Simulation summary

According to r2SCAN+rVV10, Sr2CaS3 (P-3m1, no. 164) has a 1D u_rms(Sr) at 298 K of 0.088 Å, a 1D u_rms(Ca) at 298 K of 0.092 Å and a 1D u_rms(S) at 298 K of 0.090 Å.
According to r2SCAN + SOC, holes in K3SiF7 (P4/mbm) (remark: The holes are so heavy that they may hop rather than move in bands, which the calculation assumes) has a thermopower at 900 K for a doping level of 1e+18 cm⁻³ of 897 μV K⁻¹, a thermopower at 900 K for a doping level of 1e+19 cm⁻³ of 698 μV K⁻¹, a thermopower at 900 K for a doping level of 1e+20 cm⁻³ of 500 μV K⁻¹ and a thermopower at 900 K for a doping level of 1e+21 cm⁻³ of 300 μV K⁻¹.
At the r2SCAN level, SrMn2S4 (Fdd2, no. 43) (at T = 600 K) shows an upper cut-off frequency enclosing 50% of the integrated spectral thermal conductivity κ(ω) for 100 nm grains of 45 cm^-1 and an upper cut-off frequency enclosing 90% of the integrated spectral thermal conductivity κ(ω) for 100 nm grains of 128 cm^-1.
According to r2SCAN and r2SCAN+rVV10, KPb2Br5 (I4/mcm, no. 140) has a maximum polar LO phonon wavenumber of 155 cm^-1.
According to r2SCAN+rVV10, LaHICl (P63mc) (at 600 K) has an a-axis κph within one 100 nm crystallite of 2.9 W/m-K, a κL along b in a single 100 nm grain of 2.9 W/m-K and a phonon thermal conductivity in the c direction inside one 100 nm grain of 0.33 W/m-K.
At the r2SCAN+rVV10 level, CsSr2Cl5 (Immm, no. 71) (at T = 300 K) shows a phononic part of the thermal conductivity of 1.0 W/m-K, a lattice thermal conductivity without isotope scattering of 1.0 W/m-K, a polycrystalline lattice thermal conductivity (100 nm grain size) of 0.90 W/m-K, a lattice contribution to the thermal diffusivity of 0.79 mm²/s, a constant-volume heat capacity of 1.30 MJ/(m³ K) and a specific-heat-weighted anharmonic phonon linewidth in percent of frequency of 3.9.
At the r2SCAN+rVV10 and r2SCAN level, Hf2Se3S3 (Pm, no. 6) shows an elastic constant C46 of 1.4 GPa.
At the r2SCAN level, FeSeS (Pmn2_1, no. 31) shows a maximum thickness-shear electromechanical coupling coefficient k² of 0.0 %, a maximum effective transverse piezoelectric coefficient e31,f of 0.28 C m⁻² and a max. energy harvesting FoM of 0.37 GPa.
At the r2SCAN+rVV10 level, beta-iron monoselenide (P4/nmm, no. 129) (at T = 300 K) shows a 50% thermal conductivity accumulation frequency of 45 cm^-1 and a 90% thermal conductivity accumulation frequency of 180 cm^-1.
According to r2SCAN, rock-salt yttrium monoselenide (Fm-3m, no. 225) has a dimensionless electron–phonon coupling (EPC) strength λ of 0.96, a share of the total EPC constant due to the three lowest-frequency phonon branches of 89 %, a Tc of 6.2 K, an anisotropic Tc of 6.8 K, a critical temperature Tc estimated with McMillan's equation of 6.4 K and a Tc (Allen-Dynes) of 6.7 K. When it is measured, the superconducting temperature is 2.5 K (NaCl type).
According to HSE06 + SOC, electrons in CsSbS2 (P21/c) has a thermopower at room temperature for a doping level of 1e+18 cm⁻³ of -539 μV K⁻¹, a thermopower at room temperature for a doping level of 1e+19 cm⁻³ of -342 μV K⁻¹, a thermopower at room temperature for a doping level of 1e+20 cm⁻³ of -152 μV K⁻¹ and a thermopower at room temperature for a doping level of 1e+21 cm⁻³ of -14 μV K⁻¹.
According to r2SCAN+U, Bi2CoSnO6 (P21/c) has a maximum phonon frequency of 609 cm^-1, an average phonon frequency of 279 cm^-1, a ΘD from the first moment of the phonon DOS of 536 K, a maximum phonon gap of 0 cm^-1, a phonon zero-point energy EZP of 52.0 meV/atom and a gravimetric heat capacity at constant volume (298 K) of 0.301 J g⁻¹ K⁻¹.